First-principles data

HSE06@PBE predicts that Hf3Si3N8 in R-3m has a calculated minimum direct band gap of 3.104 eV.
DFT-PBE gives NiAs-type manganese antimonide in P6_3/mmc (+2% biaxial strain in the (0001) plane) a strain perpendicular to the (0001) plane of -1.098 %.
DFT (LDA) predicts that orthorhombic OsB2 in Pmmn (at 8 GPa) has a mean density of states in a window of roughly ±0.2 eV centred on EF of 0.205 states/eV per atom.
DFT-PBE predicts that HfSrSb2Te2 in P4mm (remark: without LO-TO splitting) has a highest phonon wavenumber at q = 0 (without LO–TO splitting) of 142 cm⁻¹.